Calculated properties

Al(C2H5)F2 adsorbed on Al/Ru-terminated RuAl(110) was studied in rev-vdW-DF2, where its C-C bond length of the adsorbed species equals 1.53 Å, its carbon–hydrogen bond length in the adsorbate equals 1.14 Å and its longest Al–F bond in the adsorbed species equals 1.80 Å.
Within r2SCAN+rVV10, the reaction O-H* + O-W(NtBu)2(NMe2)* → (O)2W(NtBu)2* + HNMe2 (later ligand exchange; following O-H* + W(NtBu)2(NMe2)2 → O-W(NtBu)2(NMe2)* + HNMe2; the grafted W is bonded to one O and two OH of the surface) on hydroxylated α-Al2O3(0001), with 15.3 bridging OH per nm² (1.37 nm² cell) (remark: this method missed its lab check on barriers; other bonds change too; the path ends above the lowest product, and the step's own rise may be far lower) is found to have an overall activation energy (maximum energy increase from any state to any later state, including desorption) of 1.70 eV.
Within r2SCAN-D4/SMD//B3LYP-D4 with 12 explicit outer waters, the aqueous equilibrium [Zn(C10H12N2O8)]²⁻ + H2O ⇌ [Zn(C10H12N2O8)(OH)]³⁻ + H⁺ (ligand, in any protonation state: ethylenediaminetetraacetate) (remark: the same calculation in ωB97M-V/SMD missed its lab check; the method's mean absolute error on like measurements is 2.6 log units) is found to have an acidity constant pK_a at 25 °C of 11.2.
An H atom (neighbours Ga at 1.70 Å (which has 4 O), Ga at 1.71 Å (2 O); nearest O at 2.37 and 2.58 Å) at an O vacancy holding one H (charge 0; as H on metal; the missing O was bonded to 3 Ga; nearest metals Ga at 1.9 Å, Ga at 2.2 Å, Ga at 2.3 Å, Ga at 3.0 Å and Ga at 3.5 Å) in amorphous Ga$_{2}$O$_{3}$ (a-Ga$_{2}$O$_{3}$) was studied in LAK on r2SCAN geometries (remark: a learned potential made the glass; this form is never the stable one in HSE06), where its local s spin magnetization inside the PAW sphere equals 0.023 electrons.
Within harmonic transition-state theory on RPBE//rev-vdW-DF2, the reaction SiH2I2* → SiH2I* + I* on Ni/Si-terminated NiSi(111) precovered with 1.9 acac per nm² (1.54 nm² cell, acac: acetylacetonate) (remark: no saddle was found on the path; the reactant is unbound in this method, so this means little) is found to have a base-10 logarithm of the forward reaction rate constant in s⁻¹ at 200 °C of 10.2, a base-10 logarithm of the forward reaction rate constant in s⁻¹ at 300 °C of 10.8 and a base-10 logarithm of the forward reaction rate constant in s⁻¹ at 400 °C of 11.2.
Within RPBE on rescaled r2SCAN geometries, an added hydrogen atom in amorphous Cu$_{60}$Zr$_{40}$ (in one cell, at the highest saddle of the easiest endless path, with nearby atoms Cu 1.70, Zr 2.01, Zr 2.06 Å away, without zero-point energy) (remark: the same calculation in r2SCAN missed its lab check on diffusion barriers; for H in metallic glasses such barriers are mostly above the measured ones; a learned potential made the glass) is found to have an E$_{a}$,perm (per atom, vs. H$_{2}$ gas) of 0.00 eV and an activation energy for diffusion Q$_{d}$ of 0.65 eV.
Within r2SCAN+rVV10, a gain peak (mostly the rock of CH3 bonded to O) in the infrared difference spectrum (after less before, reacting groups only, field normal to the surface, 20 cm-1 line width) of the step Si-H* + Hf(OMe)4 → Si-Hf(OMe)3* + MeOH on H-passivated Si(100)-2×1 surface made up of H–Si–Si–H dimers (1.2 nm² cell) (remark: not checked against measurements; the product may have lower forms) is found to have an increase in infrared intensity per cell (equivalent single line of the same height) of 8.6 km/mol.
Within r²SCAN, an O atom (neighbours Ga at 1.86 Å (which has 5 O), In at 2.07 Å (4 O), In at 2.16 Å (5 O); 2.78 Å from the defect) at an O vacancy (charge 0; the missing O was bonded to 3 In and 1 Ga; nearest metals Ga at 1.6 Å, In at 2.1 Å, In at 2.3 Å, In at 2.6 Å and In at 3.2 Å) in amorphous oxide of In and Ga in the atomic ratio 1:1 (remark: such values missed their lab check; a learned potential made the glass) is found to have a nuclear quadrupole coupling constant C_Q of ¹⁷O of 4.98 MHz and an EFG tensor asymmetry of 0.86.
Within transition-state theory on HSE06-D3(BJ)//r2SCAN+rVV10 with a ωB97M-V cluster correction, the etch step (*O)SiF3 + SF4(g) → *OSF3 + SiF4(g) (SF4 breaking the last Si-O back bond; once the site has reacted with 1 HF) on α-quartz SiO2(0001) with 9.7 geminal silanols per nm² (1.44 nm² cell) (remark: r2SCAN+rVV10 missed its lab check on barriers; the saddle may be that of another motion) is found to have a log10(r/s⁻¹) for barrier crossing per vacant site from the gas at 1 Torr and 25 °C of -25.7, a log10(r/s⁻¹) for barrier crossing per vacant site from the gas at 1 Torr and 250 °C of -14.4, a log10(r/s⁻¹) for barrier crossing per vacant site from the gas at 1 Torr and 600 °C of -8.3, a log10 of the barrier-crossing rate constant in s⁻¹, from an intermediate, at 25 °C of -17.2, a log10 of the barrier-crossing rate constant in s⁻¹, from an intermediate, at 250 °C of -4.0 and a log10 of the barrier-crossing rate constant in s⁻¹, from an intermediate, at 600 °C of 2.9.
Interstitial W in zinc-blende GaAs [F-43m] (charge +3, spin 3/2, about Td symmetry, nucleus: Ga with 4 As at 2.43 to 2.51 Å, 4.73 Å from the atom with the most spin, mean of 12 alike) was studied in r2SCAN on HSE06 geometries, where its atomic spin population (Voronoi partitioning) equals 0.006 electrons.
The band of the antisymmetric Ru-C stretch of CH bonded to two C and two Ru (mixed with the antisymmetric Ru-C stretch of CH bonded to two C and Ru; one mode per cell) at the reacting site after the step RuCp2 → C10H9Ru* + H* (RuCp2 dissociates at a C-H bond of a ring) on bare Ru(0001) (1.0 nm² cell) was studied in GGA-PBEsol (remark: the product may have lower forms), where its average length of the stretching bonds equals 2.169 Å.
the gas-phase reaction HfCp2Cl2 + cyclo[NHSiH2NHSiH2] → Hf(NHSiH2NHSiH2(cyclo[CHCHCHCHCH]))CpCl2 (second reactant: a molecular model of a silazane ring of two Si; surface modeled: silicon nitride) was studied in transition-state theory with Eckart tunneling on ωB97M-V//ωB97X-D3(BJ) (remark: not checked against measurements; another of the model's groups binds in the highest saddle, which may lie too low; a structure keeps a stray imaginary mode; part of the path wasn't followed, so the barrier may be higher), where its decadic logarithm of the fraction of reactive collisions in the infinite-pressure limit at 100 °C equals -18.4, its decadic logarithm of the fraction of reactive collisions in the infinite-pressure limit at 200 °C equals -16.0, its decadic logarithm of the fraction of reactive collisions in the infinite-pressure limit at 300 °C equals -14.4 and its decadic logarithm of the fraction of reactive collisions in the infinite-pressure limit at 400 °C equals -13.3.
Within optB88-vdW//rev-vdW-DF2, the reaction Ir(EtCp)(cod)* → Ir(EtCp)* + cod* on Ir(211) precovered with 7.7 O per nm² (1.82 nm² cell, cod: 1,5-cyclooctadiene) (remark: the same calculation in rev-vdW-DF2 missed its lab check on clean surfaces' barriers; the clean surface was searched harder than the layer; it binds differently on the clean surface) is found to have an E$_{TS}$(covered) − E$_{TS}$(clean), both relative to the gas phase of 2.14 eV.
Within r2SCAN on HSE06 geometries, Y on Hf's site next to Zr on Hf's site in HfO2 [Pca21] (charge +1, spin 1, about C1 symmetry, nucleus: O with 2 Hf at 2.02 to 2.12 Å and 1 Y at 2.42 Å, 2.34 Å from the atom with the most spin) (remark: the electron may be partly the host's own; in a test radical the isotropic part was over 25% off the all-electron value) is found to have a ¹⁷O hyperfine coupling (A$_{xx}$ + A$_{yy}$ + A$_{zz}$)/3 of -28.4 MHz and a ¹⁷O dipolar hyperfine coupling T (A∥ = a$_{iso}$ + 2T) of -28.8 MHz.
An O atom (bonded to 2 In and 2 Ga; 2.31 Å from the defect) at interstitial H (charge +1; as a hydroxyl; nearest metals Ga at 2.5 Å, In at 2.6 Å, Ga at 2.6 Å, In at 2.6 Å and Ga at 2.7 Å) in amorphous oxide of In and Ga in the atomic ratio 1:5 was studied in HSE06 on r2SCAN geometries (remark: such values missed their lab check; a learned potential made the glass), where its nuclear quadrupole coupling constant C_Q of ¹⁷O equals 2.73 MHz.
the net deposition reaction 5 Ti(N(CH$_{3}$)$_{2}$)4(gas) + 6 SiH$_{3}$Cl(gas) = Ti$_{5}$Si$_{3}$(solid) + 3 SiH$_{2}$Cl$_{2}$(gas) + 20 CH$_{3}$NCH$_{2}$(gas) + 16 H$_{2}$(gas) was studied in optB88-vdW//rev-vdW-DF2 (remark: this method missed its lab check, putting depositions too far uphill), where its reaction energy (electronic) equals 27.18 eV, its Gibbs reaction energy at 200 °C, all gases at 1 bar each equals 5.46 eV, its Gibbs reaction energy at 300 °C, all gases at 1 bar each equals 1.67 eV and its Gibbs reaction energy at 400 °C, all gases at 1 bar each equals -2.15 eV.
Within rev-vdW-DF2, a layer of F atoms on the Al-terminated (110) facet of D0₂₃-type ZrAl$_{3}$ (1.47 nm² cell) (remark: not checked against measurements; the surface itself rearranges; may be far too high, as forms that rebuild the surface were set aside) is found to have an integral formation energy per adsorbate at 14.3 nm⁻², referred to gaseous F$_{2}$ of -4.49 eV and an integral formation energy per adsorbate at 16.3 nm⁻², referred to gaseous F$_{2}$ of -4.45 eV.
Within r2SCAN+rVV10, the added Fe atom (originally bonded to 4 Fe) carrying 2 Cl and 1 CO on Fe(110) with an adatom (1.44 nm² cell) (remark: a ligand lies nearer to the terrace than to the adatom; a state may be metastable) is found to have a Bader partial charge on the iron atom of 0.87 e, a total Bader charge on the ligands of -2.29 e, a displacement of the Fe atom away from the surface of 0.17 Å, a bond length from the Fe atom to its nearest bonded surface atom of 2.30 Å and a remaining surface coordination of the Fe atom, ligands excluded of 3.
Within HSE06 on r2SCAN geometries, a Zn atom (bonded to 4 O at 1.85 to 2.11 Å) in amorphous In-Ga-Zn-O (In:Ga:Zn = 2:3:1) (defect-free, quenched sample 6) (remark: such values missed their lab check; a learned potential made the glass) is found to have a ⁶⁷Zn quadrupolar coupling constant C_Q of 32.9 MHz.
Within harmonic transition-state theory on optB88-vdW//rev-vdW-DF2, the reaction AlI3* → AlI2* + I* on Al-terminated θ-CuAl2(001) precovered with 2.2 dmap per nm² (1.83 nm² cell, dmap: 1-dimethylamino-2-propoxide) (remark: the same calculation in rev-vdW-DF2 missed its lab check on clean surfaces' barriers; the surface itself rearranges; any barrier to entering the layer is left out; may be too fast, as any rise to the separated fragments isn't counted) is found to have a log₁₀ of the reaction probability per gas-surface collision at 300 °C, without blocking by the layer of 0.0.
Within ωB97X-D3(BJ), the reactant complex of the gas-phase protolysis SiCl3OH + H2O → SiCl2(OH)2 + HCl (singlet) is found to have a S − S(separated reactants) at 298 K and 1 bar of -125.7 J/(mol K) and a Σq_Hirshfeld (atoms of reactant 1) of -0.11 e.
Within rev-vdW-DF2, CH$_{2}$CCH* dissociation to CH$_{2}$C* + CH* on Ni$_{2}$Al$_{3}$(10-11)-Al (remark: not checked against measurements) is found to have an energy of reaction with all species adsorbed separately of -0.76 eV.
C2H4 adsorbed on bare rutile TiO2(110) (coverage 0.87 per nm², intact) was studied in RPBE-D3//r2SCAN+rVV10 (remark: depends on the slab's thickness), where its E$_{slab}$+ads − E$_{slab}$ − E$_{ads}$,free equals -0.59 eV.
A W atom (bonded to 5 Se at 2.49 to 2.53 Å and 2 W at 3.08 Å; 2.5 Å from the defect's centre; 3.2 Å into the monolayer WSe2 from the other interface) at a Se vacancy (charge 0; 1.6 Å into the monolayer WSe2 from the interface) in a stack of 1L WSe$_{2}$ covered by amorphous HfO$_{2}$ was studied in HSE06 ΔSCF on HSE06+D3(BJ) geometries (remark: atoms' shifts narrowly missed their lab check; one small model of the interface), where its W 4f binding-energy shift relative to the defect-free monolayer WSe$_{2}$ mean line equals 0.00 eV.